Computed values

At the hybrid DFT (HSE06) level, Cd3ClF5 (R-3m, No. 166) shows a calculated least direct gap of 3.87 eV.
At the DFT (r2SCAN) level, a neutral nitrogen monovacancy in Hf3ZrN4 (P63/mmc, No. 194) shows a change of the net moment by a vacancy of 0.00 μB.
At the the study of doping limits (r2SCAN, against HSE06's band edges) level, Ag2MgGeTe4 (I-4) shows a p-type doping limit above the valence-band top of 0.09 eV and a n-type doping limit below the conduction-band bottom of 0.437 eV.
According to r2SCAN+rVV10, LiTaTeO6 (R3, No. 146) has a density of 6.80 g/cm³, an energy above competing phases of -17 meV/atom and a cohesive energy of 5.42 eV/atom.
According to r2SCANh, Sr16InRh7Ta8O48 (I4/m, No. 87) has a formation energy of -2.80 eV per atom.
At the DFT (r2SCAN) level, Sc5Rh2 (C2/c, No. 15) shows a density of 4.84 g/cm³, an energy above competing phases of 19 meV/atom, a cohesive energy of 5.05 eV/atom and a states at Fermi level of 1.02 per eV per atom.
At the TASK level, MgCd3Se4 (P-43m, No. 215) shows a calculated band gap of 2.62 eV.
At the r2SCAN+rVV10 level, GaAl2P3 (Cc) shows a formation energy of -0.65 eV per atom.
At the RPBE level, the chalcopyrite LiGaTe2(110) surface (remark: relaxed again to a volume 9% larger than its try's) shows an adsorption energy of C by RPBE of 4.89 eV.
At the DFT (r2SCAN) level, the TiOF(011) surface (P21/c, No. 14) shows a work function of 3.86 eV.
According to r2SCAN+rVV10, Cs2Te (Fm-3m) has a density of 3.76 g/cm³, an energy above competing phases of 20 meV/atom and a cohesive energy of 2.59 eV/atom. Experimentally, Cs2Te (Pnma) has a density of 4.3 g/cm³ (pycnometric).
According to a search for surface states (r2SCAN), PbDyCuSe3 (Pnma) (remark: 4f levels left out) has a calculated reach of empty surface states into the gap of 0.39 eV, a calculated reach of filled surface states into the gap of 0.18 eV and a calculated part of the gap that surface states fill of 0.57 eV.
According to r2SCAN+rVV10, the SrSiN2(100) surface (P21/c, No. 14) has an ionization energy of 2.34 eV.
At the DFT (r2SCAN) level, the Hf2PbC(0001) surface (P63/mmc, No. 194) shows an adsorption energy of F by r2SCAN of -3.19 eV.
At the DFT (r2SCAN) level, the (101) surface of Ca2HgZnS4 (I-42m) shows a surface energy of 0.38 J/m².
At the r2SCAN+rVV10 level, the cubic RuO4(110) surface shows a surface energy of 0.21 J/m².
At the r2SCAN, harmonic level, Cd2TiO4 (Pbam) shows a lowest optical phonon at Γ (negative if imaginary) by r2SCAN of -122 cm⁻¹, a highest phonon at Γ without the LO shift by r2SCAN of 653 cm⁻¹, a lowest phonon among the waves that double the cell (negative if imaginary) by r2SCAN of -121 cm⁻¹, a most imaginary phonon (negative, or 0 if there is none) by r2SCAN of -122 cm⁻¹ and a top of the phonon spectrum by r2SCAN of 655 cm⁻¹.
According to r2SCAN+rVV10, CoAl31Bi16Sb16 (C2, No. 5) has a magnetic moment of 0.03 μB per atom.
According to DFT (r2SCAN), Pr2RuIrSi2 (P-4m2, No. 115) has a formation energy of -0.94 eV per atom.
At the DFT (r2SCAN) level, the Ir2VSn(112) surface (I4/mmm, No. 139) (remark: on (112), with the saddle 0.17 eV below the gas) shows a barrier to splitting gaseous H2O in r2SCAN of 0.00 eV.
According to DFT (r2SCAN), Ba6Ga2O8(O2) (I4/m) has an electron self-trapping energy of 1.53 eV and a depth of the self-trapped electron's level of 3.19 eV.
According to DFT (r2SCAN), the Ti3NiC(023) surface (Cmcm, No. 63) (NSP calculation) has a surface energy of 2.34 J/m².
According to DFT (r2SCAN), a neutral Cu vacancy in BaCuS3 (P21/c) has a change of the net moment by a vacancy of 0.00 μB.
According to DFT (r2SCAN), Gd2Ni2In (Cmmm, No. 65) has a volume of 20.7 Å³ per atom.